{"compound": "hexagonal GdFe₃Be₂", "space_group": "#191", "method": "r2SCAN", "modulus of rigidity [GPa]": 65, "modulus of elasticity [GPa]": 163}
{"compound": "monoclinic CaLaMnTaO₆", "space_group": "#4", "method": "r²SCAN+U", "largest site-resolved magnetic moment [μ_B]": 4.19, "magnetisation μ0M [T]": 0.00, "lowest energy among non-FM spin configurations, referenced to FM [meV per magnetic atom]": -4}